First-principles data

When orthorhombic zinc germanium dinitride is calculated with derived from HSE06, and from the study of doping limits (r2SCAN, against HSE06's band edges), the doping-limit window width is 1.99 eV.
We ran derived from HSE06+D3, and from the study of doping limits (r2SCAN, against HSE06's band edges) on CdLi<sub>2</sub>SnTe<sub>4</sub> (I-4, No. 82) and found that its doping-limit window width is 0.82 eV.